a regular Si-O bond near the interface of amorphous SiO2 on amorphous InGaZnO4 (model 2), 0.8 Å into the amorphous SiO2 from interface 2, total charge 0, reaction: Si-O + H2O → Si-OH + H-O by HISS (remark: one path at one site in one model; an end point may not be fully relaxed; more than one step, with one saddle converged; the path dips below its end; not checked against measurements) → reverse activation energy 0.39 eV
amorphous gallium zinc oxide with an atomic Ga:Zn ratio of 5:1, Zn atom (neighbours O at 1.94, 1.95, 1.98 and 2.01 Å; nearest metal Ga at 3.15 Å; 2.33 Å from the defect) at interstitial H (charge 0; as H on metal; nearest metals Zn at 1.8 Å, Zn at 2.3 Å, Ga at 2.5 Å, Ga at 2.9 Å and Ga at 3.1 Å) by r2SCAN meta-GGA (remark: a learned potential made the glass; the isotropic part lacks core polarization; this form is never the stable one in HSE06) → a_iso(⁶⁷Zn) -10.7 MHz, smallest-magnitude ⁶⁷Zn A-tensor principal component -8.5 MHz, ⁶⁷Zn hyperfine principal value (intermediate in magnitude) -11.3 MHz, principal value of A(⁶⁷Zn) with the largest magnitude -12.2 MHz
amorphous indium zinc oxide with an atomic In:Zn ratio of 1:3, O atom (neighbours Zn at 1.99 Å (which has 4 O), Zn at 1.99 Å (4 O), Zn at 2.08 Å (4 O), In at 2.08 Å (4 O); 2.57 Å from the defect) at interstitial H (charge -1; as H on metal; nearest metals Zn at 1.7 Å, Zn at 1.7 Å, Zn at 2.6 Å, In at 3.0 Å and Zn at 3.1 Å) by HSE06 on r2SCAN geometries (remark: such values missed their lab check; a learned potential made the glass; usually not the lowest form at this charge; includes a lasting rearrangement of the glass) → oxygen-17 quadrupolar coupling C_Q -1.99 MHz, quadrupole asymmetry parameter η 0.26
amorphous gallium zinc oxide with an atomic Ga:Zn ratio of 1:5, Ga atom (neighbours O at 1.83, 1.84 and 1.90 Å; nearest metal Zn at 2.72 Å; 1.83 Å from the defect) with the most spin in its sphere at an O vacancy (charge +1; the missing O was bonded to 1 Ga and 3 Zn; nearest metals Ga at 1.8 Å, Zn at 2.3 Å, Zn at 2.3 Å, Zn at 2.4 Å and Zn at 3.5 Å) by HSE06 on r2SCAN geometries (remark: a learned potential made the glass; this form is never the stable one in HSE06) → s-orbital spin population in the atom's PAW sphere 0.091 electrons, p-projected spin density integrated over the atomic PAW sphere 0.103 electrons, d component of the site-projected spin magnetisation (PAW sphere) 0.010 electrons
CO on Si(111) whose top Si atoms each carry one Cl, adsorbed as the whole molecule, 0.87 per square nanometre by HSE06-D3//r2SCAN+rVV10 (remark: not checked against measurements) → adsorption energy E_ads (negative = exothermic) -0.10 eV
bulk crystalline ZnCl2 in Pna21, etch reaction ZnCl2(s) + CH3OH(g) → ZnCl(OCH3)(g) + HCl(g) by r2SCAN+rVV10 → overall ΔE per removed atom 2.65 eV
AlSb in F-43m, interstitial Cr by r2SCAN+rVV10 (remark: a lower state may be missing; the guest may have taken a host atom's site) → number of unpaired electrons in the -1 charge state 5, local magnetic moment on the Cr atom in charge state -1, within its PAW sphere 3.49 Bohr magnetons
loss of one H atom from adsorbed CH3C(CH)O to the Mo(110) surface, leaving CH3C(C)O* and H* by harmonic transition-state theory on RPBE//rev-vdW-DF2 → log10 of the forward rate constant in s⁻¹ at 200 °C 6.8, log10 of the forward rate constant in s⁻¹ at 300 °C 7.9, log10 of the forward rate constant in s⁻¹ at 400 °C 8.7, log10 k_b (s⁻¹ per site, unit coverages) at 300 °C 4.3